Q: What does r2SCAN give for K$_{2}$NbVO$_{6}$ (Cm)?
A: The net magnetic moment is 0.00 μB per atom.

Task: estimate the r2SCAN result for CsTiBO$_{4}$ (Imm2).
Answer: net magnetic moment 0.00 μB per atom

Task: estimate the PBEsol result for CaPd$_{2}$Sn$_{2}$ (P-4m2).
Answer: net magnetic moment 0.00 μB per atom

Task: estimate the r2SCAN result for KPtAs (P2$_{1}$3).
Answer: net magnetic moment 0.00 μB per atom

Task: estimate the optB86b-vdW result for alpha-bismuth telluride.
Answer: net magnetic moment 0.00 μB per atom

Task: estimate the HSE06 result for LiBiTe2 (R-3m).
Answer: net magnetic moment 0.00 μB per atom

Task: estimate the r2SCAN+rVV10 result for Pb$_{5}$Te$_{3}$I$_{4}$ (P-1).
Answer: net magnetic moment 0.00 μB per atom

Q: What does r2SCAN give for Y2HgGe2 (P4/mbm)?
A: The net magnetic moment is 0.00 μB per atom.

Task: estimate the r2SCAN+rVV10 result for Cd3SnTe (R3m).
Answer: net magnetic moment 0.00 μB per atom

Task: estimate the r2SCAN+rVV10 result for K$_{3}$AuSe$_{2}$ (R-3c).
Answer: net magnetic moment 0.00 μB per atom

Q: What does PBEsol give for TlPbSe$_{2}$ (P4/mmm)?
A: The net magnetic moment is 0.00 μB per atom.

Q: What does r2SCAN+rVV10 give for RbLiPb2Te3 (P-6m2)?
A: The net magnetic moment is 0.00 μB per atom.

Q: What does r2SCAN+rVV10 give for thallium tetrathiophosphate (I-43m)?
A: The net magnetic moment is 0.00 μB per atom.

Q: What does r2SCAN+rVV10 give for ferroelectric tin thiohypodiphosphate?
A: The net magnetic moment is 0.00 μB per atom.

Task: estimate the r2SCAN result for Yb$_{4}$Sb$_{2}$S (I-42d).
Answer: net magnetic moment 0.00 μB per atom

Task: estimate the HSE06 result for LiZn$_{3}$AsSe$_{2}$ (Imm2).
Answer: net magnetic moment 0.00 μB per atom

Q: What does PBEsol give for Li$_{2}$Hg$_{3}$PbBi$_{4}$ (P4/mmm)?
A: The net magnetic moment is 0.00 μB per atom.

Task: estimate the r2SCAN+rVV10 result for Y$_{6}$PtI$_{10}$ (P-1).
Answer: net magnetic moment 0.00 μB per atom

Task: estimate the r2SCAN result for Zr$_{3}$Nb$_{6}$Ge$_{2}$C$_{7}$ (P-3m1).
Answer: net magnetic moment 0.00 μB per atom

Q: What does r2SCAN give for AcPt$_{3}$ (Pm-3m)?
A: The net magnetic moment is 0.00 μB per atom.

Q: What does r2SCAN+rVV10 give for Pd$_{2}$BrCl$_{3}$ (P1)?
A: The net magnetic moment is 0.00 μB per atom.

Task: estimate the r2SCAN result for MgVN$_{2}$ (R-3m).
Answer: net magnetic moment 0.00 μB per atom

Task: estimate the r2SCAN+rVV10 result for Rb$_{2}$CuGaP$_{2}$ (Pmmn).
Answer: net magnetic moment 0.00 μB per atom

Task: estimate the r2SCAN result for Sr$_{2}$TiSnO$_{6}$ (P2$_{1}$/c).
Answer: net magnetic moment 0.00 μB per atom

Q: What does r2SCAN give for barium carbonate (R32)?
A: The net magnetic moment is 0.00 μB per atom.

Q: What does r2SCAN+rVV10 give for Fr4CdP2 (R-3m)?
A: The net magnetic moment is 0.00 μB per atom.

Task: estimate the r2SCAN result for Ac$_{2}$HfO$_{5}$ (Pnma).
Answer: net magnetic moment 0.00 μB per atom

Q: What does r2SCAN give for Yb3AuIn3Ge2 (P-62m)?
A: The net magnetic moment is 0.00 μB per atom.

Q: What does r2SCAN+rVV10 give for SmCuO2 (R-3m) (remark: 4f moments left out)?
A: The net magnetic moment is 0.00 μB per atom.

Q: What does r2SCAN give for Rb$_{2}$CdZnP$_{2}$ (Pmm2)?
A: The net magnetic moment is 0.00 μB per atom.

Task: estimate the r2SCAN result for Ga$_{6}$Ge$_{2}$SiS$_{3}$ (Pna2$_{1}$).
Answer: net magnetic moment 0.00 μB per atom

Task: estimate the r2SCAN result for Rb$_{4}$WO$_{5}$ (Cm).
Answer: net magnetic moment 0.00 μB per atom